DFT results

| Compound | System | Method | Remark | ¹⁷O quadrupolar coupling constant C_Q [MHz] |
|---|---|---|---|---|
| amorphous-phase InGaZnO4 | O atom (bonded to 1 In, 1 Ga and 1 Zn; to 1 Ga and 2 Zn without the defect; 3.00 Å from the defect) at an O vacancy holding one H (charge +1; as H on metal; the missing O was bonded to 1 Ga and 2 Zn; nearest metals Zn at 1.9 Å, Zn at 2.1 Å, Ga at 2.1 Å, Zn at 2.8 Å and In at 3.3 Å) | HSE06 on r2SCAN geometries | such values missed their lab check; a learned potential made the glass; includes a lasting rearrangement of the glass | -3.74 |